crystal, case, theory, remark, result
amorphous In-Ga-Zn oxide (In:Ga:Zn = 1:4:1), "O atom (bonded to 2 Ga and 1 Zn; 3.25 Å from the defect) at an O vacancy holding one H (charge -1; as H on metal; the missing O was bonded to 1 In, 2 Ga and 1 Zn; nearest metals Ga at 1.7 Å, Zn at 2.1 Å, In at 2.3 Å, Ga at 2.6 Å and Ga at 3.4 Å)", LAK on r2SCAN geometries, "such values missed their lab check; a learned potential made the glass; metals trap two of the electrons, and in HSE06 such forms are almost never as stable as charge +1; includes a lasting rearrangement of the glass; the sign means little, as η is near 1", C_Q (e²qQ/h) of ¹⁷O 3.58 MHz
amorphous In-Zn-O with In:Zn = 5:1, "O atom (bonded to 3 In; 3.56 Å from the defect) at an O vacancy (charge +2; the missing O was bonded to 4 In; nearest metals In at 2.3 Å, In at 2.7 Å, In at 2.7 Å, In at 2.8 Å and In at 3.4 Å)", LAK on r2SCAN geometries, such values missed their lab check; a learned potential made the glass, C_Q (e²qQ/h) of ¹⁷O 2.33 MHz
amorphous Ga-Zn oxide (Ga:Zn = 2:1), "O atom (bonded to 2 Ga and 1 Zn; 3.21 Å from the defect) at an O vacancy (charge 0; the missing O was bonded to 2 Ga and 1 Zn; nearest metals Ga at 1.4 Å, Ga at 1.7 Å, Zn at 2.3 Å, Ga at 3.1 Å and Ga at 3.1 Å)", HSE06 on r2SCAN geometries, such values missed their lab check; a learned potential made the glass, C_Q (e²qQ/h) of ¹⁷O 5.32 MHz
amorphous Ga-Zn-O with Ga:Zn = 5:1, "O atom (bonded to 4 Ga at 1.85 to 2.13 Å) (the higher in coupling of 2 such), undefected host, quenched structure no. 8", r2SCAN, such values missed their lab check; a learned potential made the glass, C_Q (e²qQ/h) of ¹⁷O 2.28 MHz; η (EFG) 0.64
amorphous Ga-Zn oxide (Ga:Zn = 1:1), "O atom (bonded to 2 Ga and 1 Zn at 1.83 to 1.98 Å) (the lower in coupling of 2 such), defect-free, quenched sample 6", HSE06 on r2SCAN geometries, such values missed their lab check; a learned potential made the glass, C_Q (e²qQ/h) of ¹⁷O 5.05 MHz
amorphous phase of In-Ga-Zn-O with 2:3:1 cation stoichiometry, "O atom (bonded to 2 Ga and 1 Zn; to 3 Ga and 1 Zn without the defect; 2.84 Å from the defect) at interstitial H (charge -1; as a hydroxyl; nearest metals Ga at 2.3 Å, Zn at 2.5 Å, Zn at 2.8 Å, Ga at 2.9 Å and In at 2.9 Å)", r2SCAN, "such values missed their lab check; a learned potential made the glass; it may ionize in a larger cell; metals trap two of the electrons, and in HSE06 such forms are almost never as stable as charge +1", C_Q (e²qQ/h) of ¹⁷O 3.74 MHz; η (EFG) 0.53
amorphous In-Zn-O with In:Zn = 2:1, "O atom (bonded to 2 In and 2 Zn; 3.92 Å from the defect) at two interstitial H from a split H2 (charge 0; as one H on metal and a hydroxyl; the metals nearest to either H are Zn at 1.8 Å, In at 2.0 Å, Zn at 2.5 Å, In at 2.6 Å and In at 2.6 Å)", LAK on r2SCAN geometries, such values missed their lab check; a learned potential made the glass, C_Q (e²qQ/h) of ¹⁷O -3.41 MHz
amorphous Ga-Zn-O with Ga:Zn = 1:5, "O atom (of a hydroxyl; neighbours Ga at 1.84 Å (which has 4 O), Zn at 2.03 Å (4 O); H at 0.987 Å; 0.99 Å from the defect) at interstitial H (charge +1; as a hydroxyl; nearest metals Zn at 2.3 Å, Zn at 2.4 Å, Zn at 2.4 Å, Ga at 2.6 Å and Zn at 3.1 Å)", LAK on r2SCAN geometries, "such values missed their lab check; a learned potential made the glass; includes a lasting rearrangement of the glass; the sign means little, as η is near 1", C_Q (e²qQ/h) of ¹⁷O -5.87 MHz; η (EFG) 0.83
amorphous In-Ga-O with In:Ga = 1:5, "O atom (bonded to 1 In and 2 Ga; 3.74 Å from the defect) at an O vacancy holding two H (charge 0; as two H on metals; the missing O was bonded to 3 Ga; nearest metals Ga at 1.9 Å, Ga at 2.0 Å, Ga at 2.1 Å, Ga at 3.7 Å and Ga at 3.9 Å)", HSE06 on r2SCAN geometries, such values missed their lab check; a learned potential made the glass, C_Q (e²qQ/h) of ¹⁷O 6.32 MHz
non-crystalline Ga2O3, "O atom (bonded to 4 Ga at 1.93 to 2.10 Å), undefected host, quenched structure no. 7", HSE06 on r2SCAN geometries, such values missed their lab check; a learned potential made the glass, C_Q (e²qQ/h) of ¹⁷O -1.87 MHz
amorphous Ga-Zn-O with Ga:Zn = 1:2, "O atom (bonded to 1 Ga and 2 Zn; 3.96 Å from the defect) at interstitial H (charge -1; as H on metal; nearest metals Zn at 1.7 Å, Zn at 1.7 Å, Zn at 2.6 Å, Ga at 2.7 Å and Zn at 2.7 Å)", LAK on r2SCAN geometries, such values missed their lab check; a learned potential made the glass; usually not the lowest form at this charge, C_Q (e²qQ/h) of ¹⁷O 3.36 MHz
amorphous In-Ga-Zn oxide (In:Ga:Zn = 3:2:1), "O atom (bonded to 3 In and 1 Zn; 3.53 Å from the defect) at an O vacancy holding one H (charge +1; as H on metal; the missing O was bonded to 1 Ga and 3 Zn; nearest metals Ga at 1.8 Å, Zn at 2.1 Å, Zn at 2.4 Å, Zn at 2.5 Å and In at 3.2 Å)", HSE06 on r2SCAN geometries, such values missed their lab check; a learned potential made the glass, C_Q (e²qQ/h) of ¹⁷O 2.14 MHz
amorphous phase of In-Ga-Zn-O with 2:1:2 cation stoichiometry, "O atom (bonded to 2 In and 1 Zn; to 2 In, 1 Ga and 1 Zn without the defect; 3.10 Å from the defect) at interstitial H (charge +1; as a hydroxyl; nearest metals Zn at 2.5 Å, In at 2.7 Å, Zn at 2.7 Å, In at 2.8 Å and In at 3.5 Å)", r2SCAN, "such values missed their lab check; a learned potential made the glass; includes a lasting rearrangement of the glass; the sign means little, as η is near 1", C_Q (e²qQ/h) of ¹⁷O -3.52 MHz; η (EFG) 0.91
amorphous phase of In-Ga-Zn-O with 1:2:1 cation stoichiometry, "O atom (bonded to 1 In and 2 Ga; 2.31 Å from the defect) at an O vacancy holding one H (charge -1; as H on metal; the missing O was bonded to 1 In and 2 Ga; nearest metals Ga at 1.9 Å, In at 2.0 Å, Ga at 2.5 Å, Zn at 2.7 Å and In at 3.1 Å)", LAK on r2SCAN geometries, "such values missed their lab check; a learned potential made the glass; metals trap two of the electrons, and in HSE06 such forms are almost never as stable as charge +1; includes a lasting rearrangement of the glass", C_Q (e²qQ/h) of ¹⁷O 5.75 MHz